[r2SCAN ΔSCF on r2SCAN+rVV10 geometries] hydroxyl-terminated hexagonal La2O3(0001) with a surface OH density of 10.0 nm⁻², Mo atom (in ClMoO2; bonded to 2 O and Cl, and to 2 O of the surface) of the adsorbed product of the step O-H* + MoO2Cl2 → O-MoO2Cl* + HCl, adsorbate coverage of 0.83 per nm² (remark: not checked against measurements; one of several forms of this termination; the surface is metastable, as it has a lower form; the product may have lower forms; less sure for a transition metal in a compound): initial-state part of the Mo 3d5/2 shift (relative to Mo bonded to 2 O and 2 Cl in gaseous MoO2Cl2) = -2.07 eV
[PBEsol ΔSCF on r2SCAN+rVV10 geometries] Ru(0001), with a quarter layer of O in hcp hollows (2×2), surface Ru atom (bonded to 9 Ru, and to F of the adsorbate; 1.2 Å below the adsorbate-free surface's top heavy atom; one of 2 alike) beside intact adsorbed MoF6, coverage 0.99 per nm² (remark: its lab check passed, but had no case like this; partly dissociated, with a bond stretched by over 18%): core-level Ru 3d5/2 binding energy (from the Fermi level, calibrated to one measured line) = 279.76 eV, core-level Ru 3d5/2 binding-energy shift (relative to the substrate's own line) = -0.23 eV
[LAK ΔSCF on r2SCAN geometries] amorphous InGaZnO4 (cooled at 270 K/ps), Ga atom (neighbours O at 1.87, 1.92, 1.93, 1.94 and 2.01 Å; nearest metal Ga at 2.79 Å), defect-free, quenched sample 8 (remark: not checked against measurements; a learned potential made the glass): core-level Ga 2p binding-energy shift (relative to its element's mean in the defect-free film) = -0.27 eV
[DFT (PBEsol)] hydroxylated α-Al2O3(0001) (15.3 bridging OH/nm²), band of the Al-O stretch of OH bonded to two Al (mixed with the bend of OH bonded to two Al; motion of the slab's own bonds; 5 modes per cell) at the reacting site before the step O-H* + O-HfCl3* → (O)2HfCl2* + HCl (earlier: HfCl4 binds at O-H and loses Cl as HCl), slab model with a cell area of 1.4 nm² (remark: not checked against measurements; less sure, as it couples to atoms that were held; rough, from few k-points): infrared intensity (per cell, summed over both in-plane directions) = 930 km/mol
[r2SCAN+rVV10//rev-vdW-DF2] the reaction MoF5* → MoF4* + F* on Mo(110) precovered with 23.2 B per nm², 1.12 nm² cell (remark: the same calculation in rev-vdW-DF2 missed its lab check on clean surfaces' barriers; a ligand has nearly left the adsorbed molecule; the saddle has no imaginary mode on a rigid slab): activation barrier from the adsorbed reactant = 0.11 eV
[ωB97M-V/SMD//B3LYP-D4 with no outer waters and a literature proton hydration energy] the aqueous equilibrium [Co(C4H4O6)(H2O)3] ⇌ [Co(C4H3O6)(H2O)3]⁻ + H⁺, ligand, in any protonation state: L-tartrate (remark: this method missed its lab check; the method's mean absolute error on like measurements is 4.1 log units): pKa at 25 °C = 10.6, standard Gibbs energy of reaction at 25 °C = 60.7 kJ/mol
[hybrid DFT (HSE06)] zircon-type HfSiO4, Ti-for-Hf substitution (Ti_Hf) (remark: this charge state isn't settled): distance from the Ti atom to its nearest neighbour, O (charge -2) = 2.11 Å, displacement of the Ti atom from the lattice site (charge -2) = 0.16 Å
[r2SCAN+rVV10] initially bare Ir(111), after adsorbing 15.7 Br per nm², 0.76 nm² cell (remark: a rebuilt layer, which a real surface needn't reach): number of broken back bonds in the cell = 17
[HSE06-D3//r2SCAN+rVV10] GaCl3/Si(100)-p(2×2), clean surface with buckled dimers, coverage 0.85 per nm², reacted: split into Ga (on Si) and 3 × Cl (on Si), 3 Ga-Cl bonds opened (remark: the same calculation in r2SCAN+rVV10 missed its lab check; counts from the monomer, though the vapour can be largely dimers; other products may be lower): reactive adsorption energy from the gas (negative if exothermic) = -3.99 eV
[ωB97M-V//ωB97X-D3(BJ)] gaseous Pd(CO)3, name: tricarbonylpalladium: Pd 4d share of the orbital emptied by vertical ionization = 62 %, C 2s share of the orbital emptied by vertical ionization = 14 %, C 2p share of the orbital emptied by vertical ionization = 12 %, O 2p share of the orbital emptied by vertical ionization = 8 %, root-mean-square radius of the orbital emptied by vertical ionization = 1.5 Å
[TASK on r2SCAN geometries] rhombohedral InGaZnO4 (R3m) with Ti substituting for 11.1% of the In (1.4×10²¹ dopants per cm³), non-SOC calculation, crystal with distinct Ga and Zn layers, ordered array of charge-neutral dopants, undoped lattice constants from r2SCAN (remark: the same calculation in HSE06 missed its lab check; dopant states pin the Fermi level, so the carrier count is an estimate): Fermi level above the valence band edge = 3.302 eV, rise of the absorption edge = 0.638 eV
[r2SCAN+rVV10] wurtzite GaN alloyed with Ca and Nb at 4.17% and 2.08% of the cation sites, respectively, zero external stress, random alloy modelled by one Ga45Ca2NbN48 SQS (remark: the same calculation in HSE06 missed its lab check): theoretical band gap (counting any defect levels) = 2.18 eV